Computed values

With r2SCAN, we obtain for La$_{2}$ScPd$_{4}$Sb$_{3}$ in P$\bar{4}$m2, #115 a L* of 72, a CIELAB a* of 3, a b* of -1 and a C* (CIELAB color) of 3.